Calculated properties

According to SevenNet-0 (machine-learned potential), Tl2Al2SO3 (R-3m) has a lowest optical phonon at the zone centre (negative if imaginary) of -151.2 cm⁻¹.
According to LDA, MgZn (P-6m2) has a lowest optical phonon at the zone centre (negative if imaginary) of 143.7 cm⁻¹.
At the PET-OMat-S (machine-learned potential) level, A-type Lu2O3 (+1.5% biaxial strain in the (0001) plane, other dimensions held) shows a lowest optical phonon at the zone centre (negative if imaginary) of 97.83 cm⁻¹.
At the PBE+SOC level, galena (PbS) (Fm-3m) (+2.4% uniaxial strain along [001]) shows a lowest optical phonon at the zone centre (negative if imaginary) of -57.47 cm⁻¹.
According to GGA-PBE, orthorhombic Sr2ZrTiO6 (Pmm2) has a lowest optical phonon at the zone centre (negative if imaginary) of -164.9 cm⁻¹, a mean electronic relative permittivity of 4.940 and a long-wavelength refractive index (mean over directions) of 2.223.
At the WC level, a 2D slab of ZrS2 (+0.75% uniaxial strain along a shortest lattice vector) shows a lowest optical phonon at the zone centre (negative if imaginary) of 151.5 cm⁻¹.
According to SevenNet-0 (machine-learned potential), hexagonal Mn6PbGe (P-6m2) has a lowest optical phonon at the zone centre (negative if imaginary) of 83.99 cm⁻¹.
According to GGA-PBE, NdS (Fm-3m) (+2.4% uniaxial strain along [001], other dimensions held) has a lowest optical phonon at the zone centre (negative if imaginary) of 211.2 cm⁻¹.
At the LDA level, cubic CeRu4P12 (Im-3) shows a lowest optical phonon at the zone centre (negative if imaginary) of 86.91 cm⁻¹.
According to GGA-PBE, orthorhombic Pb3Sn3STe5 (Pmmm) has a lowest optical phonon at the zone centre (negative if imaginary) of -84.33 cm⁻¹.
At the GFN1-xTB (tight binding) level, ZrSe2 (P-3m1) (remark: doubtful: it relaxed to a cell whose proportions differ from the given one's by over 8%) shows a lowest optical phonon at the zone centre (negative if imaginary) of 127.2 cm⁻¹.
According to GGA-PBEsol, Be3MgS3Se (R3m) has a lowest optical phonon at the zone centre (negative if imaginary) of 54.49 cm⁻¹, a mean electronic relative permittivity of 5.394, a long-wavelength refractive index (mean over directions) of 2.322 and a birefringence (extraordinary less ordinary index) of 0.024.
According to MEAM (force field), rock salt TiN (Fm-3m) (+1.5% biaxial strain in the (001) plane) has a lowest optical phonon at the zone centre (negative if imaginary) of 433.5 cm⁻¹.
According to GFN1-xTB (tight binding), tetragonal Pb4SeSTe2 (P4/mmm) has a lowest optical phonon at the zone centre (negative if imaginary) of -143.1 cm⁻¹.
At the LDA level, GeSiC2 (P3m1) shows a lowest optical phonon at the zone centre (negative if imaginary) of 205.9 cm⁻¹.
According to optB88-vdW, 1T-TiSe2 (P-3m1) (at 3 GPa) has a lowest optical phonon at the zone centre (negative if imaginary) of 140.3 cm⁻¹.
According to PET-OMat-S (machine-learned potential), cubic TiV2 (Fd-3m) has a lowest optical phonon at the zone centre (negative if imaginary) of 51.86 cm⁻¹.
At the Vashishta (force field) level, alpha-quartz SiO2 (at 20 GPa) shows a lowest optical phonon at the zone centre (negative if imaginary) of 160.2 cm⁻¹.
At the GGA-PBEsol level, trigonal ordered Sn0.5Si0.5C (P3m1) (on the lattice of PbSiC2) shows a lowest optical phonon at the zone centre (negative if imaginary) of 85.66 cm⁻¹.
At the SevenNet-l3i5 (machine-learned potential) level, trigonal Nb4BPO2 (P-3m1) shows a lowest optical phonon at the zone centre (negative if imaginary) of 54.48 cm⁻¹.
According to PET-OMat-S (machine-learned potential), trigonal InAl2N3 (P3m1) (+2% uniaxial strain along [11-20]) has a lowest optical phonon at the zone centre (negative if imaginary) of 112.3 cm⁻¹.
At the GGA-PBEsol level, rhombohedral ordered Sc0.5In0.5N (R-3m) (+1% biaxial strain in the (10-10) plane) shows a lowest optical phonon at the zone centre (negative if imaginary) of 125.5 cm⁻¹.
At the PET-MAD-S 1.6 (machine-learned potential) level, tetragonal K2SnBrClI4 (I4mm) shows a lowest optical phonon at the zone centre (negative if imaginary) of -33.14 cm⁻¹.
According to GGA-PBEsol, reidite (ZrSiO4) (+1% biaxial strain in the (100) plane) has a lowest optical phonon at the zone centre (negative if imaginary) of 192.2 cm⁻¹, a mean electronic relative permittivity of 4.599 and a long-wavelength refractive index (mean over directions) of 2.145. Experiment gives unstrained ZrSiO4 (phase not stated) an electronic permittivity of 3.8 (from refractive index squared). Experiment gives unstrained ZrSiO4 (zircon, I41/amd) a refractive index of 1.923 (at 589.3 nm, 293 K).